Computed values

Formula	Case	Theory	Remark	C_Q (e²qQ/h) of ¹⁷O [MHz]
low-density amorphous structure of InGaZnO$_4$ at 5.53 grams per cubic centimetre	O atom (bonded to 2 In and 1 Ga at 1.81 to 2.23 Å), defect-free quenched configuration #5	LAK on r²SCAN geometries	such values missed their lab check; a learned potential made the glass	5.04